According to rev-vdW-DF2, interstitial hydrogen beneath the stepped Rh(211) surface (1.4 H nm⁻², minimum-energy site for 2.15 Å ≤ depth ≤ 4.3 Å) has a height of H relative to the top atomic plane of the clean surface of -3.77 Å, a shortest H–Rh distance of 1.93 Å and a Bader charge on H of -0.06 e.

According to rev-vdW-DF2, subsurface interstitial H under the Si-terminated C49-TiSi<sub>2</sub>(021) surface (axes a < c < b, the most weakly bound atom of an adsorbed layer of 9.8 H atoms/nm² (8 per cell), with the others left on the surface, most stable site 2.37 to 4.73 Å deep) (remark: the real surface would probably be partly covered by its own adatoms; metastable, as a structure with another adatom moved lies lower) has a height of H relative to the top atomic plane of the clean surface of -3.81 Å, a shortest H–Si distance of 1.75 Å, a shortest H–Ti distance of 1.91 Å, a minimum separation between this H and the remaining H adatoms of 4.23 Å and a Bader charge on H of -0.61 e.